Calculated properties

hexagonal gadolinium chloride
functional: PBEsol
remark: doubtful
directionally averaged hole effective mass (harmonic mean): 1.012 m0

rhombohedral SbFeO₃ (R3m, #160), uniaxial strain ∥ [11̄00]: +4.5%, transverse dimensions constant
functional: LAK
net magnetic moment μ: 1.00 μB/atom

rock-salt lithium chloride (Fm3̄m, #225)
functional: r2SCAN
bulk elastic modulus: 36 GPa
measured: bulk modulus = 29.8 GPa

Ca4HfN4 (P-1), +2% biaxial strain in the (100) plane
functional: PBE0@PBE
theoretical Eg^dir: 2.995 eV

hexagonal LiCdC₁₂ (P6/mmm, #191)
functional: MACE-MPA-0 (machine-learned potential)
remark: doubtful: it relaxed to a cell whose proportions differ from the given one's by over 8%
enthalpy of formation: -0.09 eV atom⁻¹

bcc Fe (Im-3m)
functional: LAK
density of electronic states g(E) within roughly 0.2 eV on either side of the Fermi level: 0.602 states/eV per atom
⟨vF⟩: 5.183 10⁵ m/s
spin polarization around the Fermi energy: -65.48 %
largest single-site spin moment (m_max): 2.693 μ_B
measured: ordered moment = 2.175 μB (α, for Fe, 300 K, spin moment)

cubic Si₃As₄ (P4̄3m, #215)
functional: r2SCAN+SOC
Poisson's ratio (Hill): 0.216
longitudinal wave speed cL in a polycrystal: 5.525 km/s
transverse wave speed cT in a polycrystalline solid: 3.324 km/s
θD from the mean sound velocity: 393.1 K

NbSiC2 (P63mc), at 4 GPa
functional: PBE
unit-cell parameter a: 3.202 angstrom
unit cell dimension c: 10.97 angstrom
density: 4.944 g/cm3
mean NN distance: 1.952 angstrom
smallest first-neighbour distance of niobium: 2.040 angstrom
longest center-to-vertex distance in the Nb coordination polyhedron: 2.187 angstrom